Calculated properties

| Formula | Case | Theory | Remark | Result |
|---|---|---|---|---|
| slab model of the tetragonal Hf0.5Zr0.5O2 (101) surface (P42/nmc, free-standing, 5 cation layers) | orientation given in the axes of a 3.6 × 3.6 × 5.2 Å cell, Hf planes alternating with Zr planes, 4 H2O per surface, in-plane cell area 45 Å² | r2SCAN+rVV10 | not checked against measurements; it may have no barrier to the lower form; sensitive to the arrangement of H; only metastable; the k-mesh can miss a band edge | ionisation energy (face with the higher vacuum level) 5.87 eV; ionisation energy (face with the lower vacuum level) 5.84 eV; electron affinity (face with the higher vacuum level) 1.07 eV; electron affinity (face with the lower vacuum level) 1.05 eV; computed band gap (counting any surface states) 4.80 eV |
| M-phase (P21/c) ZrO2 (011) film with 8 layers of metal ions and vacuum on both sides | each surface carrying 1 added NH3 per 38 Å² | r2SCAN+rVV10 | the same calculation in HSE06 missed its lab check; sensitive to the arrangement of H; the k-mesh can miss a band edge | ionisation energy (from the bulk band edge, mean of both faces) 6.12 eV |
| slab model of the orthorhombic Pca21 HfO2 (111) surface (free-standing, 5 cation layers) | polar axis ∥ c, double-sided H2O adsorption at 3 per 45 Å² per face | one-shot HSE06 on r2SCAN+rVV10 orbitals and geometries | this method missed its lab check; sensitive to the arrangement of H; the k-mesh can miss a band edge | ionisation energy (from the bulk band edge, polarization's positive face) 6.27 eV; ionisation energy (from the bulk band edge, polarization's negative face) 8.37 eV |